Formula & Space group & System & Functional & Remark & Principal component of A(¹⁷⁷Hf) with the smallest absolute value [MHz] & ¹⁷⁷Hf HFC principal value A$_{ii}$ (second largest in magnitude) [MHz] & ¹⁷⁷Hf HFC principal value A$_{ii}$ (greatest in magnitude) [MHz] \\
\hline
polar orthorhombic hafnium(IV) oxide & No. 29 & yttrium incorporated on the hafnium sublattice, charge 0, spin 1/2, about C1 symmetry, nucleus: Hf with 7 O at 2.09 to 2.21 Å, 2.13 Å from the atom with the most spin & HSE & a lower, rearranged state exists; the defect's images may have set the spin's place; the electron may be partly the host's own; the isotropic part lacks core polarization & -15.7 & -16.0 & -17.5 \\